Simulation summary

Ba2SrGa2 in P-3m1 was studied in vdW-DF3-opt2, where its D(E) averaged from about 0.2 eV below to about 0.2 eV above EF equals 0.773 states/eV per atom.

Within DFT (LDA), Ba2PtCuSb2 in P-6m2 is found to have a D(E) averaged from about 0.2 eV below to about 0.2 eV above EF of 0.456 states/eV per atom.